Simulation summary

r²SCAN+rVV10 run on WO3 in the amorphous state, reaction W-O + HCl → W-Cl + H-O of one molecule with one W-O bond, mean value for 3 representative bonds (remark: barely checked against measurements; a learned potential made the glass; its cells are open ones, with large voids; probably about 0.2 eV too low, to judge by coupled cluster on molecules; the search is unsure in glasses with a metal; at some sites the attacked bond doesn't fully break) finished: transition-state energy relative to the gas-phase molecule and pristine glass = 0.52 eV